Computed values

Formula	Space group	System	Theory	Result
monoclinic hafnium dioxide	P21/c, No. 14	defect pair of a F substitutional on O and a Zr substitutional on Hf (F_O–Zr_Hf), O site (3 × Hf, 2.04–2.14 Å), q = -1	DFT (r2SCAN)	mean Bader charge on the 2 O atoms in the lower-valued of 2 groups at 3.2 Å from the defect centre -1.38 e; Bader charge on a single O atom at 3.2 Å from the defect centre, the higher of 2 distinct values there -1.30 e; QTAIM charge of a single Hf atom 3.2 Å away from the defect centre 2.66 e; QTAIM charge of a single O atom 3.3 Å away from the defect centre -1.30 e; QTAIM charge of a single O atom 3.5 Å away from the defect centre -1.36 e; QTAIM charge of a single Hf atom 3.7 Å away from the defect centre 2.61 e
hydroxylated α-Al2O3(0001), with 15.3 bridging OH per nm²	-	O atom (in a molecule with no bond to the surface; bonded to C; accepting 2 H bonds from O) of intact adsorbed butanal, coverage 0.73 per nm²	r²SCAN on r²SCAN+rVV10 geometries	net Bader charge of the oxygen atom in the ground state -1.19 e